crystal	symmetry	method	remark	effective mass of electrons [m₀]
Cu2InGaW4O16	C2	DFT (r2SCAN)	doubtful	1.90
BaPdTe	I41md	DFT (r2SCAN)	-	0.15
ZnHfN2	I-42d	DFT (PBEsol)	-	0.60
ScIn2N3	Immm	DFT-LDA	-	0.13